First-principles data

compound & symmetry & case & functional & remark & result \\
\hline
TiPtSi2 & Pmn21 & (100) surface, 8.1 Å film & PBEsol & - & E_surf 1.31 J/m^2 \\
Ga4AlP4As & #44 & (100) slab, thickness t = 5.8 Å & PBEsol & - & calculated smallest direct gap 0.679 eV \\
PtCrSb2 & #164 & (10-10) slab, thickness t = 3.6 Å & PBEsol & - & net spin moment 1.03 μ_B/atom \\
Mg2CdZn3O6 & #156 & N replacing O (site 5 of 6), 1/18 substitution & SevenNet-0 (machine-learned potential) & - & substitutional energy 4.33 eV \\
HfGeSi4N8 & #6 & - & PBE & doubtful: it includes the strain energy of another functional's geometry & E_form -0.95 eV atom⁻¹ \\
Cu2ZnGeTe4 & #121 & ε_biaxial = -0.5%, strain plane (001) in the ordered-cell basis & PBEsol & - & calculated highest occupied to lowest unoccupied eigenvalue gap 0.000 eV; calculated width of the largest electronic gap close to E_F 0.268 eV \\
Ti3HfCN3 & #160 & neutral Hf monovacancy, pure-element reservoirs, 32-atom supercell & MACE-MPA-0 (machine-learned potential) & - & formation energy E_f 4.93 eV \\
InBP2 & #160 & - & PET-OMat-S (machine-learned potential) & - & average volume per atom 18.3 Å^3/atom \\
Sn2CGe & #8 & Ga replacing Sn (next to 1 C), 1/18 substitution & RPBE & - & N(E) within ~0.4 eV of E_F 0.117 states/eV per atom \\
B27 TiSi & - & (100) slab, thickness t = 16.3 Å & PW91 & doubtful: it includes the strain energy of another functional's geometry & E_surf 2.40 J/m^2 \\
HfSi2 & C2/c & Ge substituting for Si (next to 4 Hf and 4 Si), 1 in 20 & PBEsol & - & N(E) within ~0.4 eV of E_F 0.252 states/eV per atom \\
GeSb2Te4 & - & neutral Te-on-Sb antisite (site 2 of 2) in a sheet, 28-atom cell & PBEsol & doubtful & work function φ 5.11 eV \\